First-principles data

Sr2TaNO3 (Immm), at 8 GPa by GLLB-SC (remark: doubtful) -> hole effective mass (harmonic mean over directions) 0.416 m_0
C10H24Cu2N4O8 (P-1), at 2 GPa by LDA+U (remark: not the ground state; doubtful) -> hole effective mass (harmonic mean over directions) 2.252 m_0